First-principles data

1. pristine Re(0001) surface, reaction WCl5 → WCl4* + Cl* (dissociative adsorption), in-plane supercell area 1.05 nm²: rev-vdW-DF2//r²SCAN+rVV10 (remark: r2SCAN+rVV10 missed its lab check on barriers; a barrierless path may exist; a lower path may exist) activation barrier (from the adsorbed state) 0.04 eV, transition-state energy (relative to the separated reactants) -4.42 eV, reverse barrier 0.16 eV
2. otherwise H-terminated InN(0001)-(2×2) with N adatoms, reaction OH* + H* → H2O(g) (recombinative desorption) at an adatom and the nearest rest atom (N-H and In-OH), in-plane supercell area 1.30 nm²: RPBE//r²SCAN+rVV10 (remark: r2SCAN+rVV10 missed its lab check on barriers; a structure isn't fully relaxed; no saddle was found) activation barrier 2.36 eV